Calculated properties

When a parallel MoSi2N4 bilayer in the intermediate stacking midway from AbBcBbA BcCaCcB to AbBcBbA CaAbAaC (at -2% biaxial strain, sites lettered from the bottom, anions in capitals) is calculated with rev-vdW-DF2 (remark: not checked against measurements), the stacking energy relative to AbBcBbA BcCaCcB is 9.65 meV per unit cell and the spacing of the atomic planes bounding the van der Waals gap is 3.068 angstrom.